DFT results

1. Li2HgPd2O4 (C2/m): GGA-PBE volume 13.3 Å³/atom
2. LaCsSe2 (R-3m): HSE net moment 0.00 μB/atom
3. AlGe2As3 (R3m): r²SCAN density 4.82 g/cm³, energy above competing phases 97 meV/atom, cohesive energy 3.48 eV/atom, states at Fermi level 0.06 per eV per atom
4. Yb4CeO5 (R-3m): r2SCAN+U (remark: the magnetic order is undecided) largest atomic moment 0.94 μB, magnetisation 0.10 T, size of the spin polarisation at Fermi level 31 %